{"formula": "Na4Ti5O12", "sg": "P-3", "xc": "HSE06", "calculated band gap Eg [eV]": 4.21}
{"formula": "monoclinic Li2MnSiO7C", "sg": "P21/m, monoclinic", "xc": "HSE06", "calculated band gap Eg [eV]": 3.55}
{"formula": "trigonal CsPaAs2O8", "sg": "P-3m1, trigonal", "xc": "HSE06", "calculated band gap Eg [eV]": 4.71}
{"formula": "monoclinic OsCuCl6", "sg": "C2/m, monoclinic", "xc": "HSE06", "calculated band gap Eg [eV]": 1.76}
{"formula": "monoclinic Ti7MnSr5Ba3O24", "sg": "Cm, monoclinic", "xc": "r2SCAN+U", "calculated band gap Eg [eV]": 2.07}
{"formula": "Sr2Co2O5", "sg": "C2", "xc": "HSE06", "calculated band gap Eg [eV]": 3.50}
{"formula": "cubic Ir4Ca3Si4", "sg": "I-43m, cubic", "xc": "r2SCAN", "calculated band gap Eg [eV]": 0.00}
{"formula": "AgCu2PS4", "sg": "Pmn21", "xc": "HSE06", "calculated band gap Eg [eV]": 2.43}
{"formula": "monoclinic C10H16Cl2Si2", "sg": "P21/c, monoclinic", "xc": "HSE06", "calculated band gap Eg [eV]": 5.30}
{"formula": "cubic Mn3LiRb4Br12", "sg": "Im-3m, cubic", "xc": "HSE06", "calculated band gap Eg [eV]": 0.00}
{"formula": "YUPu2N4", "sg": "P2/m", "xc": "HSE06", "calculated band gap Eg [eV]": 0.00}
{"formula": "C9H13EuN4O9", "sg": "P-1", "xc": "r2SCAN+rVV10", "calculated band gap Eg [eV]": 0.00}